Simulation summary

1. LaAu4In (F-43m): r2SCAN meta-GGA electrons per atom (filled shells, In 5s) 1.4, band centre from the Fermi level (filled shells, In 5s) -5.37 eV, electrons per atom (filled shells, In 5p) 2.4, band centre from the Fermi level (filled shells, In 5p) -2.54 eV